DFT results

r2SCAN gives Y substituting for Ag in φ-AgIn2 in I4/mcm (25% Y) an a-axis length of 6.933 Å, a c-axis lattice parameter of 5.992 Å, a mean dopant-site bond length (CN = 10) of 3.177 Å and a volume change per atom of 6.498 %.

N12 predicts that the (10-10) surface of ZrNiAuAl in P-3m1 (3.7 Å film) has a work function Φ of 3.54 eV.